Computed values

Crystal; System; Functional; Remark; Result
F_i in a-In-Zn-O (In:Zn = 1:1); average over sites, Fermi energy at the conduction band bottom, with respect to ½F₂; HSE06 (relaxed in HSE06); "a learned potential made the glass; not checked against measurements"; energy of formation for charge state -1 -2.82 eV
a-SiO₂ surface at a coverage of 4.1 F nm⁻²; etch step (*O)2SiF2 + HF(g) + NH3(g) → (*O)SiF3 + *OH + NH3(g) (HF breaking the Si-O back bond, with NH3 as the proton's relay), reacting Si: initial d(Si-F) = 1.56, 1.58 Å, d(Si-O) = 1.60, 1.61 Å, 1.61 Å bond broken, 1.45 nm² supercell; rev-vdW-DF2//r2SCAN+rVV10; "r2SCAN+rVV10 missed its lab check on barriers; a barrierless path may exist; a higher saddle may lie on the way; a lower adsorbed state, with the proton already passed, may exist; one patch of a glass that a learned potential made; one site of one small amorphous model; the saddle covers only a later part of the step; the surface is metastable, as it has a lower form"; "ΔE‡ relative to the adsorbed reactants 0.25 eV; overall Ea (max. rise from any state to a later one, incl. desorption) 0.96 eV"
surface decomposition of SiIOH* to SiOH* + I* on the Si termination of tetragonal-phase MoSi₂(112); -; r2SCAN+rVV10//rev-vdW-DF2; the same calculation in rev-vdW-DF2 missed its lab check; activation barrier relative to the adsorbed reactant 0.13 eV
amorphous TiO2 with 4.1 OH per nm²; "reaction O-H* + Hf(NMe2)4 → O-Hf(NMe2)3* + HNMe2 (Hf(NMe2)4 = tetrakis(dimethylamido)hafnium) at a full inhibitor layer of 3-hexyne (bound by hexyne + H* → C6H11*; 2.7 per nm²), 1.46 nm² cell"; r2SCAN+rVV10; "not checked against measurements; an unconfirmed saddle; one patch of a glass that a learned potential made"; "transition-state energy relative to the separated reactants 0.13 eV; transition-state energy relative to the adsorbed state 0.80 eV; transition-state destabilization by the inhibitor (positive if raised), inhibited minus uninhibited surface at their respective best sites 2.32 eV"
A15 trimolybdenum silicide; -; RPBE; not checked against measurements; "total Fermi surface area, summed over both spins 31.2 Å⁻²; Fermi velocity averaged over the Fermi surface 6.22 ×10⁵ m/s; density of states at the Fermi level 0.475 states/(eV atom)"
InGaZnO₄ (amorphous, quench rate = 3 K/ps); "O atom (bonded to 2 In and 1 Zn; 3.26 Å from the defect) at an O vacancy (charge 0; the missing O was bonded to 1 In, 1 Ga and 2 Zn; nearest metals Ga at 1.6 Å, Zn at 1.9 Å, Zn at 2.5 Å, In at 2.5 Å and Ga at 3.5 Å)"; r2SCAN; "not checked against measurements; a learned potential made the glass; with the core hole its sign may differ"; "initial-state chemical shift of the O 1s binding energy from its mean in the defect-free film -0.45 eV; initial-state ΔBE(O 1s) vs. the same atom without the defect -0.01 eV"
interstitial H in amorphous In-Ga-Zn oxide (In:Ga:Zn = 4:1:1); -; r2SCAN; "a learned potential made the glass; not checked against measurements; the RPA puts such levels lower in energy; some of its traps are shallow in r2SCAN, and may ionise in a larger cell"; sample-to-sample standard deviation of the +1/-1 charge-state transition level, between the ground-state sites of each charge 0.13 eV
an isolated pair of neutral Mg and S atoms; lowest electronic state found, positive if the S end is positive; scalar-relativistic r2SCAN; -; "dipole moment function μ(R) at R = 0.4 Å -0.48 D; dipole moment function μ(R) at R = 0.45 Å -0.71 D; dipole moment function μ(R) at R = 0.5 Å -0.95 D; dipole moment function μ(R) at R = 0.6 Å -1.09 D; dipole moment function μ(R) at R = 0.7 Å -1.28 D; dipole moment function μ(R) at R = 0.8 Å -1.29 D"
diamond (carbon); interstitial iron, neutral charge state, spin moment 2 μB, defect density 1×10²⁰ cm⁻³; PBEsol (partly with r2SCAN force constants) + T-matrix and Boltzmann transport; "the same calculation in r2SCAN missed its lab check; leaves out scattering by the defect's spin or reorientation; from a small supercell, whose images affect the defect strongly"; lattice thermal conductivity κL at room temperature with the defect modeled as a massless force-constant perturbation 554 W/m·K
gaseous Ge(OH)(hfac)⁺; doublet, cation of: (hexafluoroacetylacetonato)(hydroxo)germanium; ωB97X-D3(BJ); -; "shortest Ge–O bond length (central atom to ligand) 1.733 Å; maximum Ge–O distance (central atom to ligand) 1.847 Å; minimum bond angle θ(O–Ge–O) 95 °; maximum O-Ge-O angle 105 °"
(210) twin boundary of TiSi₂ in its C54 structure; in the a<b<c setting; r2SCAN; not checked against measurements; work of separation, W_sep 2.60 J/m2
gas-phase reaction CdEt2 → CdHEt + C2H4; -; transition-state theory on r2SCAN-D4//PBE0-D3(BJ); not checked against measurements; "log10 k_uni (s⁻¹) in the high-pressure limit at 200 °C -9.1; log10 k_uni (s⁻¹) in the high-pressure limit at 300 °C -5.2; log10 k_uni (s⁻¹) in the high-pressure limit at 400 °C -2.5"
wurtzite gallium(III) nitride; interstitial hydrogen, lowest-energy configuration for each charge state; HSE06; not checked against measurements; "lowest of the three principal elastic dipole components, charge -1, Fermi level pinned to the VBM (positive = lattice dilation) 2.9 eV; elastic dipole P_mid (intermediate eigenvalue, positive for outward expansion of the crystal), charge -1, EF = VBM 2.9 eV; largest principal value of the elastic dipole tensor in charge state -1 with the Fermi level at the VBM (positive for lattice expansion) 8.7 eV"
an isolated pair of neutral Ar and Sb atoms; lowest electronic state found, classical scattering by the repulsive part of the potential, by centre-of-mass energy; scalar-relativistic r2SCAN; not checked against measurements; "σm at 100 eV 4.71 Å²; σm at 300 eV 2.75 Å²; σm at 1000 eV 1.40 Å²; σm at 3000 eV 0.681 Å²"
intermediate in the aqueous oxidation of the Si-H bond of Si(OH)2F-H by H2O2; "3 further explicit waters, etchant at 1 mol/L, multistep oxidation; at this point: adduct"; B3LYP-D4/C-PCM; -; r(Si–H_leaving) 1.481 Å
H₂* → 2 H* on Br-precovered Mo(110) (6.2 Br/nm²); supercell area of 1.12 nm²; r2SCAN+rVV10//rev-vdW-DF2; the same calculation in rev-vdW-DF2 missed its lab check on clean surfaces' barriers; "activation barrier relative to the adsorbed reactant 0.05 eV; reverse barrier referenced to the products adsorbed separately 1.16 eV; transition-state level on the energy profile, with the gas-phase reactant as zero -0.36 eV; change in apparent activation energy relative to the clean surface, both measured from the gas phase 0.09 eV"